Al3O3N (R-3m), interstitial S by r²SCAN -> V(host + one S atom) − V(host) 21.0 Å^3, M_tot(host cell + one S atom) − M_tot(host cell) 0.00 μ_B
Y₄HfN₅ (yttrium hafnium nitride) (No. 87), interstitial S by r²SCAN (remark: with one N atom pushed out of its site) -> V(host + one S atom) − V(host) 31.2 Å^3
Sc₂ZrN₃ (scandium zirconium nitride) (No. 71), interstitial S by r²SCAN (remark: with one N atom pushed out of its site) -> V(host + one S atom) − V(host) 22.3 Å^3
ZrTa2C (Cmmm), interstitial S by r²SCAN (remark: with one C atom pushed out of its site) -> V(host + one S atom) − V(host) 16.6 Å^3
C49 HfSi2 (Cmcm), interstitial S by r²SCAN (remark: with one Si atom pushed out of its site) -> V(host + one S atom) − V(host) 17.3 Å^3
Nb₁₀Ge₇ (niobium germanide) (No. 162), interstitial S by r²SCAN -> V(host + one S atom) − V(host) 10.0 Å^3, M_tot(host cell + one S atom) − M_tot(host cell) 0.00 μ_B
CaFeO₂ (calcium iron oxide) (No. 113), interstitial S by r2SCAN+U (remark: with one O atom pushed out of its site) -> V(host + one S atom) − V(host) 28.2 Å^3
Nb-W compound NbW₅ (No. 65), interstitial S by r²SCAN -> V(host + one S atom) − V(host) 19.7 Å^3, M_tot(host cell + one S atom) − M_tot(host cell) 0.00 μ_B
Pr3Th5As8 (R-3m), interstitial S by r2SCAN+rVV10 (remark: 4f moments left out) -> V(host + one S atom) − V(host) 22.8 Å^3, M_tot(host cell + one S atom) − M_tot(host cell) 0.00 μ_B
Y₅Zr₃N₈ (yttrium zirconium nitride) (No. 166), interstitial S by r²SCAN (remark: with one N atom pushed out of its site) -> V(host + one S atom) − V(host) 25.6 Å^3
Ti₂InN MAX phase, interstitial S by r²SCAN -> V(host + one S atom) − V(host) 30.0 Å^3, M_tot(host cell + one S atom) − M_tot(host cell) 0.00 μ_B